Calculated properties

| compound | symmetry | system | functional | remark | surface energy [J/m2] |
|---|---|---|---|---|---|
| rhombohedral Sb | R-3m | (11-20) facet, 4.4-Å-thick slab | PET-MAD-S 1.6 (machine-learned potential) | - | 0.3 |
| MnP-type PdGe | Pnma | (010) facet, 7.2-Å-thick slab | r2SCAN | doubtful: it includes the strain energy of another functional's geometry | 1.3 |
| ScInN2 | R-3m | (10-10) surface, 5.6 Å film | PBEsol | - | 2.6 |
| Ga3NAs2 | I-4m2 | (100) surface, 7.6 Å film | RPBE | doubtful: it includes the strain energy of another functional's geometry | 0.3 |
| Heusler LiPd2Ge | - | (110) facet, 10.6-Å-thick slab | PET-MAD-S 1.6 (machine-learned potential) | - | 0.9 |
| ordered Ga0.5Al0.5As | Cm | (010) facet, 8.0-Å-thick slab | MACE-MPA-0 (machine-learned potential) | - | 0.5 |
| PtTe | P63/mmc | (10-10) facet, 14.6-Å-thick slab | PBE | doubtful: it includes the strain energy of another functional's geometry | 0.3 |
| AuCu3-type YIn3 | - | (111) facet, 10.5-Å-thick slab | WC | doubtful: it includes the strain energy of another functional's geometry | 0.8 |